Q: What does GGA-PBE give for InAlSb2 in R3m (+6.75% shear strain between [11-20] and [0001])?
A: The mean nearest-neighbour (NN) spacing is 2.730 Å, the minimum first-shell distance around Al is 2.693 Å and the longest center-to-vertex distance in the Al coordination polyhedron is 2.773 Å.